Simulation summary

[DFT (PBEsol)] ZrMoPt4Si6 in Pm, -1.5% [001] uniaxial strain: mean density of states in a window of roughly ±0.4 eV centred on E_F = 0.282 states/eV per atom, strain energy per atom = 2.347 meV/atom, axial stress under uniaxial loading (tensile positive) = -3.301 GPa
[DFT (PBEsol)] K2CuF4 in I4/mmm (remark: not the ground state; doubtful): mean density of states in a window of roughly ±0.4 eV centred on E_F = 0.316 states/eV per atom
[DFT (PBEsol)] Hf4CN2 in Cccm: mean density of states in a window of roughly ±0.4 eV centred on E_F = 0.475 states/eV per atom, energy relative to the I-4m2 ordering = 0.780 meV/atom
[r2SCAN meta-GGA] Sr3CrN3 in P63/m, at 5 GPa: mean density of states in a window of roughly ±0.4 eV centred on E_F = 0.236 states/eV per atom
[DFT (PBE)] delta-MoN in P6_3mc, +3% [0001] uniaxial strain: mean density of states in a window of roughly ±0.4 eV centred on E_F = 0.449 states/eV per atom
[DFT (PBEsol)] Ti2GaSeS2 in C2: mean density of states in a window of roughly ±0.4 eV centred on E_F = 0.625 states/eV per atom
[LAK] Ta3VC4 in P21/m, -1% biaxial strain in the (001) plane: mean density of states in a window of roughly ±0.4 eV centred on E_F = 0.347 states/eV per atom
[WC] TiTaAlC in P-3m1, P-3m1 order with 0% unlike pairs: mean density of states in a window of roughly ±0.4 eV centred on E_F = 0.329 states/eV per atom
[DFT (PBEsol)] NbMoPt4Si6 in Pm, -1% [010] uniaxial strain: mean density of states in a window of roughly ±0.4 eV centred on E_F = 0.225 states/eV per atom, strain energy per atom = 0.903 meV/atom, axial stress under uniaxial loading (tensile positive) = -1.962 GPa
[r2SCAN meta-GGA] La2Ag3Cu3Al4 in Amm2, +1.6% [010] uniaxial strain: mean density of states in a window of roughly ±0.4 eV centred on E_F = 0.424 states/eV per atom, strain energy per atom = 1.629 meV/atom, axial stress under uniaxial loading (tensile positive) = 1.675 GPa
[r2SCAN meta-GGA] Co3NiSi8 in C2/m, +0.5% [010] uniaxial strain: mean density of states in a window of roughly ±0.4 eV centred on E_F = 0.263 states/eV per atom, strain energy per atom = 0.239 meV/atom, axial stress under uniaxial loading (tensile positive) = 1.151 GPa
[DFT (PBE)] Ta5O12 in C2: mean density of states in a window of roughly ±0.4 eV centred on E_F = 0.262 states/eV per atom